r2SCAN+rVV10 predicts that Pt2SSe3 [P-1, no. 2] (remark: doubtful: it includes the strain energy of another functional's geometry) has a total energy with respect to the Pm-ordered phase of -0.831 meV atom⁻¹.
PET-OMat-S (machine-learned potential) gives Ta2NbCN2 [Cm, no. 8] (Cm site ordering, fraction of unlike pairs = 44%) a total energy with respect to the Pm-ordered phase of -1.780 meV atom⁻¹.
DFT-PBEsol predicts that HfWO5 [C2/m] (Cm order with 71% unlike pairs) (remark: doubtful) has a total energy with respect to the Pm-ordered phase of -39.01 meV atom⁻¹.
SevenNet-l3i5 (machine-learned potential) predicts that AlGaAs2 [Pmc21] has a total energy with respect to the Pm-ordered phase of -0.437 meV atom⁻¹.
HSEsol gives Cd2SSe [Pmc2_1, no. 26] (Pmc21 site ordering, fraction of unlike pairs = 25%) (remark: doubtful: it includes the strain energy of another functional's geometry) a total energy with respect to the Pm-ordered phase of 1.375 meV atom⁻¹.
TPSS gives MgCdZn2O4 [Amm2, no. 38] (remark: doubtful: it includes the strain energy of another functional's geometry) a total energy with respect to the Pm-ordered phase of -0.814 meV atom⁻¹.
SCAN predicts that CdMgHg2STe3 [Amm2, no. 38] (remark: doubtful: it includes the strain energy of another functional's geometry) has a total energy with respect to the Pm-ordered phase of -2.099 meV atom⁻¹.
DFT-HSE06 gives MgZnO2 [Pmn21] (remark: doubtful: it includes the strain energy of another functional's geometry) a total energy with respect to the Pm-ordered phase of -1.495 meV atom⁻¹.
PBE+D3(BJ) predicts that GaAlN2 [P2/m, no. 10] (remark: doubtful: it includes the strain energy of another functional's geometry) has a total energy with respect to the Pm-ordered phase of 3.580 meV atom⁻¹.
TPSS gives W2NbCN2 [Cm, no. 8] (Cm site ordering, fraction of unlike pairs = 56%) (remark: doubtful: it includes the strain energy of another functional's geometry) a total energy with respect to the Pm-ordered phase of 2.353 meV atom⁻¹.
r2SCAN0 predicts that InAlAsSb [Ima2, no. 46] (Cm-type ordering) (remark: doubtful: it includes the strain energy of another functional's geometry) has a total energy with respect to the Pm-ordered phase of -1.996 meV atom⁻¹.
DFT (LDA) gives MgCd3Te4 [Cm, no. 8] (Cm site ordering, fraction of unlike pairs = 46%) (remark: doubtful: it includes the strain energy of another functional's geometry) a total energy with respect to the Pm-ordered phase of 0.093 meV atom⁻¹.
DFT (LDA) gives Sn4SSe3 [Cm, no. 8] (remark: doubtful: it includes the strain energy of another functional's geometry) a total energy with respect to the Pm-ordered phase of 0.944 meV atom⁻¹.
DFT (LDA) gives MoSeTe [Amm2, no. 38] (remark: doubtful: it includes the strain energy of another functional's geometry) a total energy with respect to the Pm-ordered phase of 7.140 meV atom⁻¹.
DFT-PBE gives Pb2SeTe [P2/m, no. 10] (P2/m-type ordering) a total energy with respect to the Pm-ordered phase of 1.815 meV atom⁻¹.
DFT (LDA) gives In2SeS [C2/m, no. 12] (remark: doubtful: it includes the strain energy of another functional's geometry) a total energy with respect to the Pm-ordered phase of 2.674 meV atom⁻¹.